BrGa2Sb [R-3m]
functional: PBE
N(E) within ~0.2 eV of EF: 0.477 states/eV per atom
avg. Fermi velocity vF: 6.048 10⁵ m/s

C16 NiZr2, +1.6% (001) biaxial strain
functional: PBE
N(E) within ~0.2 eV of EF: 1.147 states/eV per atom
ΔE vs. the undeformed cell: 5.638 meV per atom
direction-averaged in-plane stress σip (positive for tension): 2.873 GPa

CoMoSi4 [R-3m], pressure: 1.5 GPa
functional: PBEsol
N(E) within ~0.2 eV of EF: 0.409 states/eV per atom

Ni2Cu3Al3 [P4mm], at 10 GPa
functional: PBE
N(E) within ~0.2 eV of EF: 0.376 states/eV per atom

F6Rb2TlW [Fm-3m]
functional: LAK
N(E) within ~0.2 eV of EF: 1.608 states/eV per atom

MnPV [P4/nmm]
functional: r2SCAN
remark: doubtful
N(E) within ~0.2 eV of EF: 0.757 states/eV per atom
spin polarisation of the electronic states near the Fermi level: -52.15 %
largest local magnetic moment (spin contribution): 2.094 μ_B

CoFeNiPt [Pmmm]
functional: PBE
N(E) within ~0.2 eV of EF: 0.677 states/eV per atom
spin polarisation of the electronic states near the Fermi level: -53.68 %
Voigt–Reuss–Hill shear modulus: 102.1 GPa
Young's modulus (Voigt–Reuss–Hill average): 262.9 GPa
largest local magnetic moment (spin contribution): 2.891 μ_B

Hf3Mo3Sn2 [R32], +1.2% (11-20) biaxial strain
functional: r2SCAN
N(E) within ~0.2 eV of EF: 0.934 states/eV per atom
ΔE vs. the undeformed cell: 3.414 meV per atom
direction-averaged in-plane stress σip (positive for tension): 2.391 GPa